At the DFT (r2SCAN) level, the (101̄0) facet of VSe (vanadium monoselenide) [#194] (outermost layer Se, subsurface 2 V) shows a displacement of surface selenium atoms away from the middle of the slab of 0.03 Å.

At the DFT (r2SCAN) level, Ag1 Os4 Zr5 [#123] shows a DOS at EF with SOC of 0.40 per eV per atom.

According to DFT (r2SCAN), the (001) surface of CaCo2P2 [I4/mmm] (ending in P over 2 Co) has a workfunction of 5.07 eV.

At the r²SCAN with HSE06 band edges level, Nb_Zr in B6 Ba6 O18 Sr1 Zr1 [#148] (remark: further charges may be stable) shows an acceptor ionization energy (0/1-) of 4.17 eV and a transition level ε(0/1-) measured down from the CBM of 1.71 eV.

According to r²SCAN with HSE06 band edges, S_Al in MgAl₂S₄ (magnesium thioaluminate) [#62] (Wyckoff 4c, x = 0.41, y = 0.25, z = 0.91) has a transition level ε(3+/2+) measured from the VBM of 0.17 eV, a transition level ε(3+/2+) measured down from the CBM of 3.89 eV, a transition level ε(2+/1+) measured from the VBM of 0.28 eV, a transition level ε(2+/1+) measured down from the CBM of 3.79 eV, an acceptor ionization energy (0/1-) of 2.07 eV and a transition level ε(0/1-) measured down from the CBM of 1.99 eV.

According to DFT (r2SCAN), B1 Hf3 In1(111) surface [#221] (outermost layer Hf₃In, subsurface B) has a workfunction of 4.23 eV.

At the r²SCAN with HSE06 band edges level, N_Si in Ca1 Si1 Sr1 [#62] (at the defect's most favorable μ limit) shows a charge-state +1 formation energy (EF at the VB maximum) of 0.75 eV and a charge-state 0 formation energy (EF at the VB maximum) of 1.44 eV.

According to DFT (r2SCAN), ordered Sr₃.₅Ca₀.₅PtO₆(101̄1) surface [#155] (outermost layer Sr, subsurface O, from the bulk band edges) has an E_vac − E_CBM of 1.16 eV.

At the DFT (r2SCAN) level, Ge1 Sc4 Se3(001) surface [#139] (outermost layer Sc₂GeSe, subsurface Sc and, on the other side, outermost layer Sc, subsurface 2 Se) shows an average surface energy of 0.65 J/m2 and a mean tensile surface stress averaged over in-plane directions of 1.7 N/m.

At the r²SCAN+rVV10 level, a chemically disordered alloy of AlSb₀.₉₂₇N₀.₀₇₃ [#216] shows an E_f of -0.23 eV per atom.

According to DFT (r2SCAN), a random alloy of Zr5Pt2.25Ir0.75 [P63/mcm] has a mixing energy per atom (ΔE_mix) of -9.4 meV atom⁻¹, an enthalpic interaction parameter of -0.134 eV per shared site, a theoretical density of 10.87 g/cm^3 and a (V − V_Vegard)/V_Vegard of 0.5 %.

According to r²SCAN+rVV10 with HSE06 band edges, Vac_S in Ba1 S4 Sr1 Ti1 [#11] (on the 2e position, fractional coordinates 0.92, 0.25, 0.64) (remark: further charges may be stable) has a transition level ε(2+/1+) measured from the VBM of 2.29 eV, a transition level ε(2+/1+) measured down from the CBM of 0.84 eV, a transition level ε(1+/0) measured from the VBM of 3.10 eV and a donor ionization energy (1+/0) of 0.03 eV.